Calculated properties

Compound & Functional & Remark & Result \\
\hline
isolated Fe adatom on W(100) & r2SCAN+rVV10 & the slab's magnetism may be an artefact & shortest adatom–W bond length at the saddle point of the hop with the lowest activation energy 2.42 Å; z$_{TS}$ − z$_{top}$(clean) for the lowest-barrier hop 1.50 Å; q$_{Bader}$(TS), lowest-barrier hop 0.02 e; abs(m$_s$) of the adatom from Hirshfeld partitioning, saddle point of the lowest-barrier hop 3.11 μ_B \\
lone Os adatom on the bare (001) facet of tetragonal W$_2$N (isotypic with β-Mo$_2$N) & rev-vdW-DF2 & the adatom is metastable, as it's lower once it enters or rearranges the surface; the surface is metastable, as it has a lower form & nearest-neighbor W distance at the lowest-energy site 2.55 Å; h$_{ad}$ at the global-minimum site (zero at the clean surface's outermost atom) 1.39 Å; q$_{Bader}$ at the most stable adsorption site -0.69 e; magnitude of the Hirshfeld atomic spin population N↑ − N↓ of the adatom at the minimum-energy site 0.00 μ_B \\